Task: estimate the r2SCAN meta-GGA result for a (010) slab of Ag3(NO3)2(N3) [Cmc21] (N termination above NO4).
Answer: filled surface-state level above Ev 0.38 eV and mean in-plane tensile surface stress 0.1 N/m

Task: estimate the r2SCAN meta-GGA result for the (11-23) surface of Ba2Ti7O16 [R-3] (ending in 2 O over 3 O).
Answer: filled surface-state level above Ev 0.18 eV and mean in-plane tensile surface stress 1.9 N/m

Task: estimate the r2SCAN meta-GGA result for the (110) surface of Mg2TiO4 [P4122] (ending in half a plane of Mg over MgTiO3).
Answer: filled surface-state level above Ev 0.33 eV and mean in-plane tensile surface stress 0.7 N/m

Task: estimate the r2SCAN+U result for the (11-20) surface of CoSnO3 [R3c] (ending in O over O and O).
Answer: filled surface-state level above Ev 0.55 eV, bulk CBM minus lowest unoccupied surface-state energy 0.11 eV and mean in-plane tensile surface stress 1.5 N/m

Q: What does r2SCAN+rVV10 give for a (010) slab of Ba2LaInTe5 [Cmc21] (LaTe termination above Te)?
A: The filled surface-state level above Ev is 0.22 eV and the mean in-plane tensile surface stress is 0.5 N/m.

Task: estimate the r2SCAN meta-GGA result for a (10-10) slab of Bi2Mg4O9 [P-3c1] (O termination above Mg2O, O, O and Bi2O).
Answer: filled surface-state level above Ev 0.27 eV and mean in-plane tensile surface stress -0.6 N/m

Q: What does r2SCAN meta-GGA give for a (100) slab of anatase (titanium dioxide) (TiO2 termination above TiO2)?
A: The filled surface-state level above Ev is 0.22 eV and the mean in-plane tensile surface stress is 2.2 N/m.

Task: estimate the r2SCAN meta-GGA result for a (101) slab of potassium strontium phosphate [Pnma] (2 O termination above K).
Answer: filled surface-state level above Ev 0.74 eV, bulk CBM minus lowest unoccupied surface-state energy 1.61 eV and mean in-plane tensile surface stress 0.6 N/m